According to PW91, ordered Mg₀.₂₅Cd₀.₂₅Hg₀.₅Te (space group Pmm2, No. 25) (uniaxial strain ε = -0.75% along [001]) has a computed smallest direct gap of 0.412 eV.
As measured, unstrained LiCdP (half-Heusler, F-43m) has a band gap of 1.3 eV. At the PBE+D3 level, LiCdP (space group F4̄3m, No. 216) (fixed LiZnP cell) shows a computed smallest direct gap of 1.482 eV.